DFT results

Calculations on interstitial H in a stack of amorphous HfO2 between TiN(001) electrodes (8.6 Å from the electrode's outer plane at interface 1, in the amorphous HfO2, 8.6×10¹³ per cm²) with LAK (remark: one site in one model) yield a charge state of the defect when the electrode sets the Fermi level of -1 e, a Bader electron transfer from the defect to the electrode of -0.46 and a charge state of the H atom by Bader charge partitioning of -0.52 e.